Calculated properties

Crystal; Symmetry; System; Functional; Remark; Substitution energy [eV]
4H hexagonal Ag; -; substitutional Lu (site 2 of 2), 1 in 36; TM; doubtful: it includes the strain energy of another functional's geometry; -0.66
InTlBr3; No. 146; substitutional Hg impurity at the In site (site 2 of 2), 1 in 6; PBEsol; -; 1.31
Ga3InN2As2; No. 160; substitutional Si impurity at the N site (next to 3 Ga and 1 In), 1 in 8; HSE06; doubtful: it includes the strain energy of another functional's geometry; 0.02
Pt4LaCa; No. 216; substitutional Au impurity at the Pt site, 1 in 16; MACE-MPA-0 (machine-learned potential); -; 0.63
NiAs-type AlAs; P63/mmc; Bi substituting for Al, 1 in 18; HSE06; doubtful: it includes the strain energy of another functional's geometry; 1.92
ZnC2O4; No. 14; substitutional Ag impurity at the Zn site, 1 in 4; SevenNet-0+D3(BJ) (machine-learned potential); -; 2.84
GaIn2As2Sb; No. 25; substitutional Sn impurity at the Ga site (next to 4 As), 1 in 4; HSE06; -; 1.03
HfSeTe; No. 156; substitutional Bi impurity at the Se site (site 1 of 4), 1 in 16; r²SCAN; doubtful: it includes the strain energy of another functional's geometry; 2.99
RhLaC2; No. 76; substitutional Ni impurity at the Rh site, 1 in 8; r²SCAN; -; 0.35
TiV5Pd2; P-4m2; Ta substituting for Ti, 1 in 4; SevenNet-0 (machine-learned potential); -; 0.52
Zr3O; R-3c; Ga substituting for Zr, 1 in 24; HSE06; doubtful: it includes the strain energy of another functional's geometry; 0.79
Nb5Ba2O9; No. 123; substitutional Lu impurity at the Ba site, 1 in 4; MS-PBEl; doubtful: it includes the strain energy of another functional's geometry; 2.33
Cd2CaCs2O4; No. 12; substitutional F impurity at the O site (6-fold site), 1 in 12; r²SCAN; -; -1.11
Hf3Zr2S6Se4; P3m1; La substituting for Zr (next to 6 S), 1 in 6; LDA; doubtful: it includes the strain energy of another functional's geometry; 0.79
D022 Al3Ta; -; substitutional La impurity at the Ta site, 1 in 9; PBEsol; -; 1.78
Ni6CuIn5; P-6m2; Zn substituting for In (site 2 of 4), 1 in 15; MACE-MPA-0 (machine-learned potential); -; 0.00